At the MACE-MPA-0 (machine-learned potential) level, Be₂HgZnS₄ [#8] shows a formation energy from the elements of -0.7 eV atom⁻¹. At the HSE06 hybrid DFT level, MgPd₅Al₂ [#139] shows a formation energy from the elements of -1.0 eV atom⁻¹. At the DFT-LDA level, ZrMo₂CrN₄ [#156] (remark: doubtful: it includes the strain energy of another functional's geometry) shows a formation energy from the elements of -1.0 eV atom⁻¹. According to r2SCAN meta-GGA, Sr₂CuInO₃S [#129] has a formation energy from the elements of -2.1 eV atom⁻¹.